Formula, Symmetry, System, Theory, E_f [eV]
U-Sn compound USn₃, P4/mmm, "neutral Sn vacancy (site 1 of 2), in the uranium-rich limit, using a cell of 32 atoms", PET-OMat-S (machine-learned potential), 0.51
titanium selenide Ti₂Se₃, P2₁/m, "neutral Ti vacancy (site 2 of 2), in the selenium-rich limit, using a cell of 30 atoms", GGA-PBEsol, -0.47